With r2SCAN+rVV10, we obtain for MgHgCd2Se4 (I-42m) an electron effective mass of 0.12 m_0. With DFT (r2SCAN), we obtain for ordered Hf0.75Ti0.25O2 (I-42m, no. 121) an electron effective mass of 3.70 m_0. With r2SCAN+rVV10, we obtain for Cs2Au2ThSe4 (C2/m) an electron effective mass of 0.62 m_0. With r2SCAN+rVV10, we obtain for C12H16F6N2O4V2 (P-1, no. 2) an electron effective mass of 27.00 m_0. With DFT (r2SCAN), we obtain for AuO6Sm3 (P-1, no. 2) an electron effective mass of 2.00 m_0. Calculations on Li2Fe2NpO6 (C2/m) with r2SCAN+U yield an electron effective mass of 12.00 m_0. With r2SCAN+rVV10, we obtain for Ag2Cl8RhTl (P2/m, no. 10) an electron effective mass of 0.84 m_0. With r2SCAN+rVV10, we obtain for Cd4MnSe5 (I-4, no. 82) an electron effective mass of 0.15 m_0. Calculations on Ca2MnAs2 (Cmc21) with DFT (r2SCAN) yield an electron effective mass of 0.57 m_0. With DFT (r2SCAN), we obtain for HLi2O9P3 (P1, no. 1) an electron effective mass of 0.59 m_0. Calculations on AsGe2P3Zn2 (C2, no. 5) with DFT (r2SCAN) yield an electron effective mass of 0.34 m_0. Calculations on LaO6TeY (P-31c, no. 163) with DFT (r2SCAN) yield an electron effective mass of 1.60 m_0. Calculations on C5H4MgN2O5 (P2_1, no. 4) with r2SCAN+rVV10 yield an electron effective mass of 8.40 m_0. With DFT (r2SCAN), we obtain for F5Fr2ORbZr (I4mm, no. 107) an electron effective mass of 0.43 m_0. Calculations on C8H12Br4 (P2_1/c, no. 14) with r2SCAN+rVV10 yield an electron effective mass of 2.10 m_0. With r2SCAN+rVV10, we obtain for AsK2S3 (C2/m, no. 12) an electron effective mass of 1.20 m_0.